Calculated properties

| compound | system | theory | remark | ΔEB(In 1s, initial state) with respect to the pristine-film In average [eV] | initial-state In 1s core-level shift (CLS) from the same atom's binding energy in the pristine structure [eV] |
|---|---|---|---|---|---|
| InGaZnO4 (amorphous, quench rate = 3 K/ps) | In atom (with a share of the trapped electrons; neighbours O at 2.12, 2.19, 2.20, 2.28 and 2.28 Å; nearest metal In at 2.96 Å; 2.07 Å from the defect) at an O vacancy holding one H (charge -1; as H on metal; the missing O was bonded to 3 In; nearest metals In at 1.6 Å, In at 2.1 Å, In at 2.2 Å, Ga at 2.9 Å and Ga at 3.5 Å) | r2SCAN | not checked against measurements; a learned potential made the glass; metals trap two of the electrons, and in HSE06 such forms are almost never as stable as charge +1; without the cell's charged background, about 0.2 eV higher per unit of positive charge; with the core hole its sign may differ | -0.13 | 0.31 |